DFT results

| Compound | Symmetry | Theory | Calculated E$_{g}$ [eV] |
|---|---|---|---|
| Sr2Cu3O4Cl2 | I4/mmm | DFT-HSE06 | 2.47 |